4H-SiC (space group P63mc), Pd on Si's site, 4H polytype, charge -2, spin 1, on the hexagonal site of Si, about C3v symmetry, nucleus: C with 4 Si at 1.87 to 1.90 Å, 4.77 Å from the atom with the most spin, mean of 6 alike by HSE06 (remark: the ground state is unsure) => ¹³C Fermi contact term a 8.46 MHz, dipolar part of the ¹³C hyperfine interaction, (A∥ − A_iso)/2 1.44 MHz, Voronoi spin population of the atom 0.026 electrons, spin-up minus spin-down s occupation in the atom's PAW sphere 0.003 electrons, atomic p spin population ρp (PAW sphere) 0.015 electrons
C (carbon) (space group Fd-3m), Zr at a substitutional site (Zr(C)), charge -1, spin 1/2, about D2d symmetry, nucleus: C with 4 C at 1.49 to 1.57 Å, 2.58 Å from the atom with the most spin, mean of 4 alike by DD-PBE0 on HSE06 geometries => ¹³C Fermi contact term a -2.25 MHz, dipolar part of the ¹³C hyperfine interaction, (A∥ − A_iso)/2 0.59 MHz, Voronoi spin population of the atom 0.007 electrons